When a free-standing (101) slab of polar orthorhombic (Pca21) ZrO$_2$ with 8 cation layers (biaxially strained by -1.5%, positive and negative faces capped with OH⁻ and H⁺ respectively, 1 of each per 36 Å² cell, polar axis [001]) is calculated with one-shot HSE06 on r²SCAN+rVV10 orbitals and geometries (remark: not checked against measurements), the E$_{surf}$ (mean of both faces, relative to the equally strained crystal and free H2O at 0 K) is 1.11 J/m², the energy relative to the bulk monoclinic (P21/c) phase without strain and free H2O at 0 K is 388.7 meV per cation and the E$_{rel}$ of the parent bulk at equal strain (ref. unstrained bulk m-phase, P21/c) is 78.3 meV per cation. When a free-standing (101) slab of polar orthorhombic (Pca21) Hf$_{0.5}$Zr$_{0.5}$O$_2$ with 8 cation layers (c-axis polarization, plane-by-plane Hf/Zr alternation, 1 extra Cl⁻ on the + surface and as many extra H⁺ on the − surface per 37 Å² cell) is calculated with r²SCAN on r²SCAN+rVV10 geometries (remark: not checked against measurements), the E$_{surf}$ (mean of both faces, relative to the crystal and free HCl at 0 K) is 1.17 J/m², the relative energy (references: bulk monoclinic P21/c and free HCl, 0 K) is 389.9 meV per cation, the parent bulk phase energy with the monoclinic (P21/c) bulk set to zero is 54.6 meV per cation and the ΔE per surface charge pair added by HCl uptake, vs. the bare slab (negative if favorable) is -3.598 eV. When a free-standing (111) film of 5 cation layers cut from monoclinic (P21/c) HfO2 (with 3 HCl taken up on each face per 49 Å² cell) is calculated with LDA on r²SCAN+rVV10 geometries (remark: not checked against measurements), the E$_{surf}$ (mean of both faces, relative to the crystal and free HCl at 0 K) is -0.05 J/m², the relative energy (references: bulk monoclinic P21/c and free HCl, 0 K) is -14.8 meV per cation and the E$_{ads}$ per HCl on the clean slab (negative if exothermic) is -1.711 eV. When a (211)-oriented cubic cobalt silicide CoSi$_2$ surface in Fm$\bar{3}$m, cubic is calculated with r²SCAN+rVV10//rev-vdW-DF2 (remark: not checked against measurements), the E$_{surf}$ is 2.37 J/m².